Task: estimate the r²SCAN result for the lanthanum yttrium sulfide LaY₄S₅ (Immm).
Answer: elastic tensor component C44 24.6 GPa, elastic tensor component C55 101 GPa and elastic tensor component C66 25.8 GPa

Q: What does r²SCAN give for Sr3In2Si4 (C2/m)?
A: The elastic tensor component C44 is 27.3 GPa, the elastic tensor component C55 is 30.0 GPa, the elastic tensor component C66 is 44.6 GPa, the elastic tensor component C15 is 1.6 GPa, the elastic tensor component C25 is -7.1 GPa and the elastic tensor component C35 is -2.4 GPa.

Task: estimate the r²SCAN result for ZrCr₂ intermetallic (Cmcm).
Answer: elastic tensor component C11 183 GPa, elastic tensor component C12 58.7 GPa, elastic tensor component C13 24.0 GPa, elastic tensor component C22 133 GPa, elastic tensor component C23 69.6 GPa and elastic tensor component C33 144 GPa

Q: What does r²SCAN+U give for the barium chromium oxide BaCrO₃ (C222₁)?
A: The elastic tensor component C11 is 247 GPa, the elastic tensor component C12 is 79.4 GPa, the elastic tensor component C13 is 63.3 GPa, the elastic tensor component C22 is 246 GPa, the elastic tensor component C23 is 64.5 GPa and the elastic tensor component C33 is 304 GPa.

Q: What does r²SCAN give for the erbium palladium silicide ErPd₂Si (Pnma)?
A: The elastic tensor component C44 is 47.4 GPa, the elastic tensor component C55 is 66.1 GPa and the elastic tensor component C66 is 57.0 GPa.

Q: What does r²SCAN give for the hafnium palladium germanide HfPd₆Ge (Cmmm)?
A: The elastic tensor component C11 is 226 GPa, the elastic tensor component C12 is 161 GPa, the elastic tensor component C13 is 175 GPa, the elastic tensor component C22 is 236 GPa, the elastic tensor component C23 is 115 GPa and the elastic tensor component C33 is 249 GPa.

Q: What does r²SCAN+U give for the nickel platinum fluoride Ni₂PtF₈ (C2/m)?
A: The elastic tensor component C11 is 149 GPa, the elastic tensor component C12 is 42.5 GPa, the elastic tensor component C13 is 55.4 GPa, the elastic tensor component C22 is 172 GPa, the elastic tensor component C23 is 53.5 GPa and the elastic tensor component C33 is 143 GPa.

Q: What does r²SCAN give for AgCu2SiSe4 (I-42m)?
A: The elastic tensor component C11 is 83.0 GPa, the elastic tensor component C12 is 66.3 GPa, the elastic tensor component C13 is 58.3 GPa, the elastic tensor component C33 is 78.5 GPa, the elastic tensor component C44 is 25.0 GPa and the elastic tensor component C66 is 31.8 GPa.

Task: estimate the r²SCAN result for BaCaGe (Pnma).
Answer: elastic tensor component C44 26.6 GPa, elastic tensor component C55 18.2 GPa and elastic tensor component C66 23.2 GPa

Q: What does r²SCAN give for Sr2Ru2Ge2C (C2/m)?
A: The elastic tensor component C46 is 2.8 GPa.

Task: estimate the r²SCAN result for TiMnIr₂ intermetallic (P4/mmm).
Answer: elastic tensor component C11 332 GPa, elastic tensor component C12 148 GPa, elastic tensor component C13 206 GPa, elastic tensor component C33 340 GPa, elastic tensor component C44 139 GPa and elastic tensor component C66 169 GPa

Q: What does r²SCAN give for the thorium nitride Th₃N₄ (R3̄m)?
A: The elastic tensor component C11 is 288 GPa, the elastic tensor component C12 is 175 GPa, the elastic tensor component C13 is 95.5 GPa, the elastic tensor component C33 is 176 GPa, the elastic tensor component C44 is 69.6 GPa and the elastic tensor component C14 is 41.5 GPa.

Task: estimate the r²SCAN result for Ni2CoSe4 (C2/m).
Answer: elastic tensor component C46 -4.5 GPa

Q: What does r²SCAN+U give for NiPtO3 (R-3)?
A: The elastic tensor component C11 is 337 GPa, the elastic tensor component C12 is 163 GPa, the elastic tensor component C13 is 152 GPa, the elastic tensor component C33 is 247 GPa, the elastic tensor component C44 is 86.8 GPa and the elastic tensor component C14 is -0.1 GPa.

Q: What does r²SCAN give for Mg₃O₆Te (R3)?
A: The elastic tensor component C11 is 287 GPa, the elastic tensor component C12 is 106 GPa, the elastic tensor component C13 is 79.0 GPa, the elastic tensor component C33 is 263 GPa, the elastic tensor component C44 is 81.8 GPa and the elastic tensor component C14 is 13.2 GPa.

Task: estimate the r²SCAN result for WMn2Pt9 (P4/mmm).
Answer: elastic tensor component C11 345 GPa, elastic tensor component C12 194 GPa, elastic tensor component C13 195 GPa, elastic tensor component C33 335 GPa, elastic tensor component C44 122 GPa and elastic tensor component C66 125 GPa